DFT results

SrFeN2 in P-1 by r2SCAN meta-GGA => hole effective mass m_h* at 14° from [010] 2.2 mₑ, m_h* (11° from a*) 7.2 mₑ, valence-band hole effective mass at an angle of 11° to the reciprocal axis c* 11 mₑ
tungsten bronze Ba₃ZrNb₄O₁₅ in P4bm, #100 by r2SCAN meta-GGA => hole effective mass along c 0.23 mₑ
K4Hf5O12 in P-3m1 by r2SCAN meta-GGA => ab-plane hole mass 1.5 mₑ
Cs₄Ge₃Br₁₀ in I4/mmm, #139 by r2SCAN+rVV10 => ab-plane hole mass 0.092 mₑ
KPtAtO₆ in P312, #149 by r2SCAN meta-GGA => ab-plane hole mass 3.3 mₑ, hole effective mass along c 16 mₑ
LiCuPdO₄ in Imma, #74 by r2SCAN meta-GGA => a-axis hole effective mass 0.75 mₑ, hole effective mass along c 14 mₑ, b-axis hole mass m_h,b 22 mₑ
Ba3BeON2 in P4/mmm by r2SCAN meta-GGA => ab-plane hole mass 0.78 mₑ, hole effective mass along c 3.4 mₑ
Rb2PuI2Cl4 in C2/m by r2SCAN+rVV10 => valence-band hole effective mass at an angle of 21° to the reciprocal axis c* 1.5 mₑ, b-axis hole mass m_h,b 5.7 mₑ
Cu2CoF6 in C2/m by r2SCAN+U => hole effective mass at 6° from [101̄] 9.1 mₑ, b-axis hole mass m_h,b 24 mₑ
C₂PN₃Cl₄ in Cmcm, #63 by r2SCAN+rVV10 => b-axis hole mass m_h,b 0.86 mₑ, a-axis hole effective mass 7.1 mₑ, hole effective mass along c 8.1 mₑ
KTiPSe5 in C2/m by r2SCAN+rVV10 => hole effective mass along c 0.93 mₑ, b-axis hole mass m_h,b 1.9 mₑ, effective mass of holes normal to the (100) plane 12 mₑ
titanium(III) oxide (Ti₂O₃) in Cc, #9 by r2SCAN+U => m_h* (12° from c) 2.6 mₑ, b-axis hole mass m_h,b 3.3 mₑ, m_h* (12° from a*) 9.9 mₑ
G-La2Si2O7 in P21/c by r2SCAN meta-GGA => m_h* (33° from a*) 4.2 mₑ, b-axis hole mass m_h,b 9.0 mₑ, m_h* (33° from c) 18 mₑ
CsRb₃K₄Br₈ in R3̄m, #166 by r2SCAN+rVV10 => ab-plane hole mass 3.6 mₑ, hole effective mass along c 3.8 mₑ
KLiNpTe₃ in P2₁/m, #11 by r2SCAN+rVV10 => b-axis hole mass m_h,b 0.94 mₑ, valence-band hole effective mass at an angle of 17° to the reciprocal axis c* 8.3 mₑ, m_h at 17° to [100] 17 mₑ
beta-germanium diselenide by r2SCAN+rVV10 => a-axis hole effective mass 0.70 mₑ, b-axis hole mass m_h,b 4.9 mₑ, hole effective mass along c 7.6 mₑ
Bi₂MnScO₆ in C2/c, #15 by r2SCAN+U => hole effective mass at 14° from [101] 5.8 mₑ, b-axis hole mass m_h,b 8.8 mₑ, hole effective mass at 15° from [101̄] 9.9 mₑ
Cs2CeAcS4 in P2/m by r2SCAN+rVV10 => b-axis hole mass m_h,b 33 mₑ
Ag₂GaBO₄ in I4̄, #82 by r2SCAN meta-GGA => ab-plane hole mass 3.6 mₑ, hole effective mass along c 6.2 mₑ
NaLiSc₂F₈ in Cmmm, #65 by r2SCAN meta-GGA => a-axis hole effective mass 3.8 mₑ, hole effective mass along c 6.4 mₑ, b-axis hole mass m_h,b 11 mₑ
Ba₂CaPbF₈ in I4/mmm, #139 by r2SCAN meta-GGA => ab-plane hole mass 1.9 mₑ
guanidinium tribromocadmate (CdCN₃H₆Br₃) in C2/c, #15 by r2SCAN+rVV10 => m_h* (14° from a*) 0.82 mₑ, m_h* (14° from c) 8.7 mₑ, b-axis hole mass m_h,b 28 mₑ
Ag2Mg3Br8 in C2/m by r2SCAN+rVV10 => b-axis hole mass m_h,b 0.97 mₑ, m_h* (2° from c) 3.9 mₑ, m_h* (2° from a*) 12 mₑ
YNi₂PaO₆ in P2₁/c, #14 by r2SCAN+U => b-axis hole mass m_h,b 3.3 mₑ, hole effective mass at 21° from [101] 5.4 mₑ, hole effective mass at 16° from [101̄] 7.3 mₑ